Simulation summary

PBE0-D3(BJ)/SMD//B3LYP-D4 predicts that H2PO4⁻-assisted hydrolysis of the Si–N bond in Si(NH2)2F-NHSiH3 (a silicon nitride cluster model) in aqueous solution (with 3 extra explicit water molecules and 1 M etchant, via an associative route) (remark: this method missed its lab check; ωB97M-V's Si-N barriers are far below those from measured etch rates) has an activation free energy at 25 °C (largest rise from the reactants or any earlier minimum) of 34.2 kJ/mol and a base-10 logarithm of the per-bond Eyring rate in s⁻¹ at 25 °C and an etchant concentration of 1 mol L⁻¹ of 6.8.
r2SCAN-D4/SMD//B3LYP-D4 gives the Si(GeH3)2(OH)-H + HO2⁻ reaction (Si-H oxidation in water, cluster model of SiGe) (3 additional explicit water molecules, 1 M etchant, stepwise oxidation) (remark: this method missed its lab check) an activation free energy at 25 °C (largest rise from the reactants or any earlier minimum) of 37.6 kJ/mol and a base-10 logarithm of the per-bond Eyring rate in s⁻¹ at 25 °C and an etchant concentration of 1 mol L⁻¹ of 6.2.
ωB97M-V/C-PCM//B3LYP-D4 predicts that the bond-breaking attack of two HF on the Si–Si bond of the Si model cluster Si(SiH3)(OH)2-SiH3 in water (associative alternative to the most favorable pathway found, 1 M etchant as a preformed complex, 3 added explicit waters) (remark: this method missed its lab check) has an activation free energy at 25 °C (largest rise from the reactants or any earlier minimum) of 91.4 kJ/mol.
r2SCAN-D4/SMD//B3LYP-D4 predicts that the aqueous cleavage of the Si-O bond of Si(OSiH3)(OH)2-OSiH3 (a cluster model of SiO2) by HCl (3 further explicit waters, etchant at 1 mol/L, its parts already together, an alternative to the lowest path found, direct path with no adduct) (remark: this method missed its lab check) has an activation free energy at 25 °C (largest rise from the reactants or any earlier minimum) of 97.7 kJ/mol.
ωB97M-V/SMD//B3LYP-D4 gives the aqueous cleavage of the Sn-O bond of Sn(OH)3-OZn(OH)(H2O)2 (a cluster model of an oxide of In, Ga, Zn or Sn, such as IGZO or ITO) by HF (3 further explicit waters, etchant at 1 mol/L, a path on which the metal first binds the new group) (remark: this method missed its lab check; the metal has fewer neighbors than in many solids, so may react far more easily than its film; the metal may hold too few waters; ωB97M-V's barriers on metals are below measured ones; forms with a further bridge, which can be much lower, were left out) an activation free energy at 25 °C (largest rise from the reactants or any earlier minimum) of 62.7 kJ/mol and a base-10 logarithm of the per-bond Eyring rate in s⁻¹ at 25 °C and an etchant concentration of 1 mol L⁻¹ of 1.8.
PBE0-D3(BJ)/SMD//B3LYP-D4 predicts that the aqueous cleavage of the Si-N bond of Si(OH)3-NHBH2 (a cluster model of SiBN) by HF (3 further explicit waters, etchant at 1 mol/L, associative path) (remark: this method missed its lab check; ωB97M-V's Si-N barriers are far below those from measured etch rates) has an activation free energy at 25 °C (largest rise from the reactants or any earlier minimum) of 69.3 kJ/mol and a base-10 logarithm of the per-bond Eyring rate in s⁻¹ at 25 °C and an etchant concentration of 1 mol L⁻¹ of 0.7.
LC-ωPBE-D3(BJ)/SMD//B3LYP-D4 gives the Si-O hydrolysis step in acidic wet etching of SiO2 (modeled by the Si(OH)2F-OSiH3 cluster) with aqueous H3O⁺ (with 3 extra explicit water molecules and 1 M etchant, via an associative route) (remark: this method missed its lab check; probably too high, as the hydronium must stay beside the bond) an activation free energy at 25 °C (largest rise from the reactants or any earlier minimum) of 84.4 kJ/mol and a base-10 logarithm of the per-bond Eyring rate in s⁻¹ at 25 °C and an etchant concentration of 1 mol L⁻¹ of -2.0.
r2SCAN-D4/SMD//B3LYP-D4 gives the aqueous cleavage of the Si-N bond of SiH(NH2)2-NHSiH3 (a cluster model of hydrogen-rich nitride or polysilazane) by HF with H3O⁺ (3 further explicit waters, etchant at 1 mol/L, its parts already together, an alternative to the lowest path found, associative path) (remark: this method missed its lab check; ωB97M-V's Si-N barriers are far below those from measured etch rates) an activation free energy at 25 °C (largest rise from the reactants or any earlier minimum) of 30.4 kJ/mol.
r2SCAN-D4/SMD//B3LYP-D4 predicts that the oxidation of the Si–H bond in SiH2F-H by HO2⁻ in water (3 additional explicit water molecules, 1 M etchant, stepwise oxidation) (remark: this method missed its lab check) has an activation free energy at 25 °C (largest rise from the reactants or any earlier minimum) of 36.5 kJ/mol and a base-10 logarithm of the per-bond Eyring rate in s⁻¹ at 25 °C and an etchant concentration of 1 mol L⁻¹ of 6.4.
ωB97M-V/C-PCM//B3LYP-D4 gives the aqueous cleavage of the Si-O bond of Si(OPO(OH)2)(OSiH3)2-OSiH3 (a cluster model of SiO2) by water (helped by H3PO4) (with 3 extra explicit water molecules and 1 M etchant, via an associative route) (remark: this method missed its lab check) an activation free energy at 25 °C (largest rise from the reactants or any earlier minimum) of 39.9 kJ/mol and a base-10 logarithm of the per-bond Eyring rate in s⁻¹ at 25 °C and an etchant concentration of 1 mol L⁻¹ of 5.8.
ωB97M-V/SMD//B3LYP-D4 predicts that neutral Si–O bond hydrolysis in SiF3–OSiF3 (SiO2 cluster model) in water (3 additional explicit water molecules, pure water, associative pathway, not the lowest one found) (remark: this method missed its lab check; rough, as a constrained structure stands in for a saddle) has an activation free energy at 25 °C (largest rise from the reactants or any earlier minimum) of 32.8 kJ/mol.
LC-ωPBE-D3(BJ)/SMD//B3LYP-D4 gives HF-mediated Si–N bond breaking with H3O⁺ participation in the Si(NH2)2(OH)-N(SiH3)2 cluster model of SiN_x in aqueous media (3 more waters included explicitly, 1 mol dm⁻³ etchant with its components already associated, proceeds associatively) (remark: this method missed its lab check; probably overstates the barrier, as another protonated group would leave first; ωB97M-V's Si-N barriers are far below those from measured etch rates) an activation free energy at 25 °C (largest rise from the reactants or any earlier minimum) of 40.5 kJ/mol and a log10 of the pseudo-first-order Eyring rate constant per bond in s⁻¹ at 25 °C and 1 mol/L preassociated etchant of 5.7.
ωB97M-V/SMD//B3LYP-D4 gives the aqueous oxidation of the Si-H bond of SiH-H on an edge of a ten-atom cage cut from silicon and capped with H, as on a (100) face (a cluster model of silicon) by peracetic acid (3 additional explicit water molecules, 1 M etchant, stepwise oxidation) (remark: this method missed its lab check) an activation free energy at 25 °C (largest rise from the reactants or any earlier minimum) of 134.5 kJ/mol, a base-10 logarithm of the per-bond Eyring rate in s⁻¹ at 25 °C and an etchant concentration of 1 mol L⁻¹ of -10.8 and a log10 of the dilute-limit bimolecular TST rate constant per bond in M⁻¹ s⁻¹ at 25 °C of -10.8.
PBE0-D3(BJ)/SMD//B3LYP-D4 predicts that the aqueous cleavage of the Ti-O bond of Ti(OH)3-OTi(OH)3 (a cluster model of TiO2) by HO2⁻ (keeping its O-O bond) (3 further explicit waters, etchant at 1 mol/L, an alternative to the lowest path found, a path on which the metal first binds the new group) (remark: this method missed its lab check; the metal has fewer neighbors than in many solids, so may react far more easily than its film; the metal may hold too few waters; ωB97M-V's barriers on metals are below measured ones; forms with a further bridge, which can be much lower, were left out) has an activation free energy at 25 °C (largest rise from the reactants or any earlier minimum) of 64.5 kJ/mol.
ωB97M-V/C-PCM//B3LYP-D4 gives the aqueous oxidation of the Si-Si bond of SiHF-Si on an edge of a ten-atom cage cut from silicon and capped with H, as on a (100) face (a cluster model of silicon) by HO2⁻ (3 further explicit waters, etchant at 1 mol/L, multistep oxidation) (remark: this method missed its lab check) an activation free energy at 25 °C (largest rise from the reactants or any earlier minimum) of 28.5 kJ/mol and a base-10 logarithm of the per-bond Eyring rate in s⁻¹ at 25 °C and an etchant concentration of 1 mol L⁻¹ of 7.8.
ωB97M-V/C-PCM//B3LYP-D4 predicts that the aqueous cleavage of the Si-Ge bond of Si(OSiH3)(GeH3)2-GeH3 (a cluster model of SiGe under its native oxide) by F⁻ (with 3 extra explicit water molecules and 1 M etchant, via an associative route) (remark: this method missed its lab check; ωB97M-V's barriers for Ge and SiGe are far above those from measured etch rates) has an activation free energy at 25 °C (largest rise from the reactants or any earlier minimum) of 59.0 kJ/mol and a base-10 logarithm of the per-bond Eyring rate in s⁻¹ at 25 °C and an etchant concentration of 1 mol L⁻¹ of 2.5.